monoclinic HfO2 (P21/c), F on O's site next to Zr on Hf's site, charge 0, spin 1/2, on the O site with 3 Hf at a mean 2.08 Å, about C1 symmetry, nucleus: Hf with 7 O at 2.06 to 2.24 Å, 3.36 Å from the atom with the most spin / HSE06 / local spin population from Voronoi analysis: 0.060 electrons / integrated p spin density inside the atomic PAW sphere: 0.001 electrons / d contribution to the site's PAW-sphere spin magnetisation: 0.049 electrons